[PBEsol ΔSCF on r2SCAN+rVV10 geometries] (101) face of alpha-cristobalite SiO2 carrying 4.9 hydroxyls per square nanometre as single silanols, C atom (in C6H18ClSb2Si2; bonded to 3 H and Si; one of 6 alike) of the adsorbed product of the step O-SbCl2* + Sb(SiMe3)3 → O-SbCl(Sb(SiMe3)2)* + SiMe3Cl (earlier: SbCl3 binds at O-H and loses Cl as HCl), coverage = 0.61/nm2 (remark: its lab check passed, but had no case like this; the product may have lower forms; less sure, as electrons probably drifted into a level that the hole pulls down): EB(C 1s) (adsorbate-free surface E_vac = 0, calibrated to one experimental line) = 289.57 eV
[HSE06 ΔSCF on r2SCAN+rVV10 geometries] fluorinated monoclinic HfO2(001) with 7.6 × 10¹⁴ bridging F atoms/cm², C atom (bonded to H and 2 C; one of 5 alike) of intact adsorbed aniline, coverage = 0.95/nm2 (remark: its lab check passed, but had no case like this; one of several forms of this termination; the surface is metastable, as it has a lower form): EB(C 1s) (adsorbate-free surface E_vac = 0, calibrated to one experimental line) = 290.22 eV